Cl2 adsorbed on α-cristobalite SiO2(101) with 4.9 Si-CH3 per nm², molecularly adsorbed at 0.61 per nm² by r²SCAN+rVV10 (remark: at best metastable, as a reacted form is lower in r2SCAN+rVV10) => min. nonbonded d(Cl···O), Cl in adsorbate, O in surface 2.69 Å, largest Cl-Cl bond length change, adsorbed minus free molecule 0.016 Å